First-principles data

Within r2SCAN, rhombohedral Ca2Ag2Au15 (space group R-3m) is found to have a field gradient Vzz (Ca) of 1.54 ×10²¹ V/m², a field gradient's asymmetry (Ca) of 0.00, a quadrupole coupling size (Ca) of 1.52 MHz, a highest NQR line (Ca) of 0.326 MHz, a field gradient Vzz (Ag) of 4.74 ×10²¹ V/m² and a field gradient's asymmetry (Ag) of 0.00.

VPt8Ga2 (space group C2/m) was studied in r2SCAN, where its nearest neighbours (Pt–Ga) equals 2.54 Å and its nearest neighbours (V–Pt) equals 2.65 Å.

monoclinic Tl2GdP2S7 (space group C2/m) was studied in r²SCAN+rVV10, where its mean Bader basin volume (Tl) equals 31.7 Å³, its mean Bader basin volume (Gd) equals 16.9 Å³, its mean Bader basin volume (P) equals 9.9 Å³ and its mean Bader basin volume (S) equals 28.2 Å³.

Within r²SCAN+U, CrPu(BO3)2 (space group R-3) is found to have a site moments (Cr) of 2.49 μB and a site moments (Pu) of 4.48 μB.

monoclinic Ba2CdO2Br2 (space group C2/m) was studied in r2SCAN, where its r2SCAN gap without the coupling equals 3.88 eV.

Within r²SCAN+rVV10, the 57Fe Mössbauer spectrum of KFe4HC13O13 (space group Cc) is found to have a mean isomer shift against α-iron of -0.19 mm/s.

monoclinic C13H18N2O (space group P21) was studied in r²SCAN+rVV10, where its nearest neighbours (H–N) equals 1.01 Å, its nearest neighbours (C–H) equals 1.08 Å, its nearest neighbours (C–O) equals 1.23 Å and its nearest neighbours (C–C) equals 1.39 Å.

Within r²SCAN+rVV10, triclinic C18H12BrN5O (space group P-1) is found to have an electrons per atom (filled shells, N 2p) of 3.1, a band centre from the valence band top (filled shells, N 2p) of -4.00 eV, an electrons per atom (filled shells, Br 4p) of 5.0 and a band centre from the valence band top (filled shells, Br 4p) of -1.89 eV.